First-principles data

Crystal, Symmetry, Method, Result
Rb2Ag2UTe4, C2/m, r2SCAN+rVV10, mean atomic volume 33 A^3/atom
tetragonal Zr₄Ag₃Au, P4mm, r2SCAN, heat of formation -0.2 eV atom⁻¹
Ca2Ga2O5, Ima2, r2SCAN, C44 59.2 GPa; C55 72.2 GPa; C66 81.9 GPa
orthorhombic Ba₃In₄Ge₄, Immm, r2SCAN, V_zz(In) -4.35 ×10²¹ V/m²; EFG asymmetry (In) 0.68; In quadrupolar coupling constant C_Q (absolute value) 81.2 MHz; highest NQR transition frequency for In 13.0 MHz
Ti4C3P, R-3m, r2SCAN, unscreened Drude plasma energy 3.81 eV; smallest principal value of unscreened ħω_p 1.03 eV; lowest-energy plasmon 22.04 eV; α_s (opaque sample) 48 %; visible transmittance T_vis at a film thickness of 10 nm 25 %; spectral width of the hyperbolic regime 0.38 eV
tetragonal CaPdAgAu, I4̄m2, r2SCAN, heat of formation -0.5 eV atom⁻¹
tetragonal Pd₅Cu₂Sn, I4/mmm, r2SCAN, DOS at E_F 0.39 per eV per atom
tetragonal Y₅Zr₄, I4/mmm, r2SCAN, mean atomic volume 28 A^3/atom